Simulation summary

We ran G0W0@r²SCAN (with r²SCAN's spin-orbit coupling added) on In<sub>3</sub>AsSe<sub>3</sub> [#8] and found that its calculated difference between the direct and fundamental band gaps (G0W0+SOC) is 0.00 eV. When tetragonal BaTiO<sub>3</sub> is calculated with G0W0@r²SCAN (with r²SCAN's spin-orbit coupling added), the calculated difference between the direct and fundamental band gaps (G0W0+SOC) is 0.45 eV. We ran G0W0@r²SCAN (with r²SCAN's spin-orbit coupling added) on monoclinic RbTaO<sub>3</sub> [#12] and found that its calculated difference between the direct and fundamental band gaps (G0W0+SOC) is 0.08 eV. When RbInTe2 [I4/mcm] is calculated with G0W0@r²SCAN (with r²SCAN's spin-orbit coupling added), the calculated difference between the direct and fundamental band gaps (G0W0+SOC) is 0.53 eV.